With GGA-PBEsol, we obtain for Cu2In3 (P-3m1) (remark: without LO-TO splitting) a maximum zone-center phonon frequency (no LO-TO splitting) of 173 cm⁻¹.
With HSE, we obtain for Ta3Cu2 (I4/mmm) (P = 4 GPa) (remark: without LO-TO splitting) a maximum zone-center phonon frequency (no LO-TO splitting) of 207 cm⁻¹.